- amorphous InGaZnO4 (a-InGaZnO4), Ga atom (bonded to 6 O; 3.46 Å from the defect) at interstitial H (charge -1; as H on metal; nearest metals Zn at 1.6 Å, Zn at 1.7 Å, In at 3.2 Å, In at 3.2 Å and Ga at 3.3 Å): r²SCAN (remark: not checked against measurements; a learned potential made the glass; usually not the lowest form at this charge; without the cell's charged background, about 0.2 eV higher per unit of positive charge; with the core hole its sign may differ) initial-state Ga 1s core-level shift (CLS) from the mean Ga binding energy in the defect-free film -0.14 eV, initial-state contribution to the Ga 1s binding energy shift, referenced to the same atom with no defect present -0.06 eV